Calculated properties

With r2SCAN+rVV10, we obtain for a surface Si atom (bonded to 4 Ni and Si, and to C of the adsorbate; 0.1 Å above the adsorbate-free surface's top heavy atom; one of 2 alike) beside intact adsorbed pyridine on bare NiSi(010), in the setting Pnma, whose b is the shortest axis (coverage 0.89 per nm²) (remark: the thin slab distorts; the surface is metastable, as it has a lower form) a shortest bond length Si-Ni of 2.33 Å, a longest bond length Si-Ni of 2.51 Å, a bond length Si-Si of 2.44 Å and a bond length Si-C (to the adsorbate) of 2.04 Å.